Q: What does HSE give for an O vacancy close to the o-HfO2(100)/a-SiO2 heterointerface (3.0 Å into orthorhombic HfO2 from interface 1, site bonded to 4 Hf) (remark: one site in one model; this method missed its lab check)?
A: The isotropic Hf-177 hyperfine coupling of the atom with the most spin (charge state -1) is -30.6 MHz.